Al3InN4 (P3m1), Zn-for-In substitution (Zn_In), 1 in 4 by SevenNet-l3i5 (machine-learned potential) => substitution energy E_sub 0.18 eV
CuPt-ordered Ga2AsSb (R3m), Si-for-As substitution (Si_As), 1 in 7 by DFT (PBE) (remark: doubtful: it includes the strain energy of another functional's geometry) => substitution energy E_sub 0.94 eV
Ga3InPAs3 (Pm), Te-for-As substitution (Te_As) (next to 2 Ga and 2 In), 1 in 12 by DFT (PBE) (remark: doubtful: it includes the strain energy of another functional's geometry) => substitution energy E_sub 0.72 eV
L12 Tl3La (Pm-3m), Cd-for-Tl substitution (Cd_Tl), 1 in 24 by MACE-MPA-0 (machine-learned potential) => substitution energy E_sub 0.16 eV
Al10CrW (P312), Ge-for-Al substitution (Ge_Al) (site 2 of 5), 1 in 30 by PET-OMAD-S (machine-learned potential) => substitution energy E_sub 0.70 eV
InP, Cd-for-In substitution (Cd_In), 1 in 16 by PET-OMAD-S (machine-learned potential) => substitution energy E_sub 0.70 eV
GeSi3 (C2/m), Al substituting for Ge, 1 in 8 by DFT (PBEsol) => substitution energy E_sub 0.82 eV
Al2RhIrRu2Ti2 (I4mm), Ni-for-Ir substitution (Ni_Ir), 1 in 4 by PET-OMat-S (machine-learned potential) => substitution energy E_sub 0.98 eV